Simulation summary

ThCr2Si2-type BaPd₂As₂ (I4/mmm, tetragonal), no spin; DFT-r2SCAN; E_f -0.8 eV/atom
Li₃Mg₂SbTe₂ (P3m1, trigonal); DFT-r2SCAN; E_f -1.0 eV/atom
ScF3 (Pm-3m); r2SCAN+rVV10; E_f -4.3 eV/atom [experiment: formation enthalpy = -1629.2 kJ/mol (298 K)]
TlBiO₂ (P2/c, monoclinic); r2SCAN+rVV10; E_f -1.1 eV/atom